First-principles data

[DFT (r2SCAN)] Au1 Cu1 Pt1 Sc1 (Pmmm), +2.25% biaxial strain in the (001) plane: average Fermi velocity = 4.418 10⁵ m/s, elastic strain energy = 6.197 meV atom⁻¹, ⟨σ∥⟩ (tension positive) = 3.259 GPa
[r²SCAN+rVV10] C2 Si1 Ta1 (Pmm2) (remark: doubtful): average Fermi velocity = 4.210 10⁵ m/s
[MVS] Li3 Mg1 (Pm-3m) (remark: doubtful): average Fermi velocity = 8.526 10⁵ m/s
[rev-vdW-DF2] Au1 Bi1 Sn1 (I4mm) (remark: doubtful): average Fermi velocity = 8.781 10⁵ m/s
[DFT-PBEsol] Co1 Pt2 (I4/mmm), on the lattice of CoCu2: average Fermi velocity = 4.670 10⁵ m/s, degree of spin polarisation around EF = -6.38 %, maximum local spin moment = 1.491 μB
[DFT (r2SCAN)] Ag2 Pd1 Sn1 (P3m1) (remark: doubtful): average Fermi velocity = 8.300 10⁵ m/s
[rev-vdW-DF2] Cu1 In1 Sb1 (I4mm) (remark: doubtful): average Fermi velocity = 8.760 10⁵ m/s
[DFT (LDA)] Fe2 Ni1 Pd1 (P4/mmm) (remark: doubtful): average Fermi velocity = 4.606 10⁵ m/s
[DFT-PBEsol] Al1 Nb3 (P4/mmm), +3% shear strain between [110] and [001] (remark: doubtful): average Fermi velocity = 3.527 10⁵ m/s
[DFT (LDA)] NiAs-type NiS, -2.25% biaxial strain in the (0001) plane, other dimensions held (remark: doubtful): average Fermi velocity = 3.858 10⁵ m/s
[DFT-PBEsol] N2 Nb1 Ta1 (P-3m1), +0.75% biaxial strain in the (11-20) plane (remark: doubtful): average Fermi velocity = 4.436 10⁵ m/s
[AM05] Nb1 Pt3 (I4/mmm), -1.2% biaxial strain in the (001) plane: average Fermi velocity = 4.748 10⁵ m/s
[DFT (r2SCAN)] Ag1 In1 Se1 Te1 (R3m), +2.4% biaxial strain in the (0001) plane, other dimensions held (remark: doubtful): average Fermi velocity = 3.174 10⁵ m/s
[DFT (r2SCAN)] Sb2 Tl1 (P6/mmm) (remark: doubtful): average Fermi velocity = 10.26 10⁵ m/s
[WC] AuBi (P63/mmc) (remark: doubtful): average Fermi velocity = 9.752 10⁵ m/s
[r²SCAN-L] Pd3Cd (Pm-3m), on the lattice of Pd3In (remark: doubtful): average Fermi velocity = 3.140 10⁵ m/s